At the r²SCAN level, SbBSe [R-3m] shows a density of states within about 0.2 eV of the Fermi level of 0.126 states/eV per atom.
According to r2SCAN+D3(BJ), VO2 [I41/a] (on the lattice of NbO2) has a net magnetic moment of 0.33 μB/atom.
According to PBEsol, MoCo6Nb [P4/mmm] has a net magnetic moment of 0.42 μB/atom.
At the PBEsol level, AgCu2AlTe4 [I-42m] shows a volume of 26.9 Å³/atom.
At the LDA level, PbSc2 [P4/nmm] (on the lattice of Sc2Sb) shows a density of states within about 0.2 eV of the Fermi level of 0.771 states/eV per atom.
At the HSE06 level, HgSbP [R3m] (on the lattice of HgAsP) (remark: doubtful: it relaxed to a cell whose proportions differ from the given one's by over 8%) shows a calculated smallest direct gap of 1.460 eV.
According to SevenNet-0 (machine-learned potential), Mg6Cd2S5Te3 [P3m1] has a volume of 27.7 Å³/atom.
According to r2SCAN+D3(BJ), TiSHI [R3m] has a hole mass (harmonic mean over directions) of 1.506 m_e and a median energy of the optical transitions of 3.617 eV.
According to WC, ZrPbO3 [R-3] (+1.5% uniaxial strain along [0001]) has a calculated band gap of 2.87 eV.
According to optB88-vdW, CoHfSi [Pnma] has a density of states within about 0.4 eV of the Fermi level of 0.679 states/eV per atom.
At the r²SCAN level, PbGe3O8 [C2/m] (-1.6% uniaxial strain along [010]) shows a mean electron effective mass of 0.21 m_e.
At the HSE06+BSE level, Cs2HfF6 [Fm-3m] shows a binding energy of the lowest direct exciton of 3.132 eV, an energy of the lowest bright exciton of 6.641 eV and a refractive index at 589 nm with excitons of 1.524.